Calculations on monoclinic ordered Sc0.5Al0.5N (C2/m, No. 12) with SevenNet-l3i5 (machine-learned potential) yield a volume per atom of 10 Å3/atom. Calculations on an O(N) center (site 1 of 6) in trigonal N6TaW5 (P3m1, No. 156) (doped with 5.56% oxygen) with SCAN yield a DOS near EF (about ±0.4 eV) of 0.625 states/eV per atom.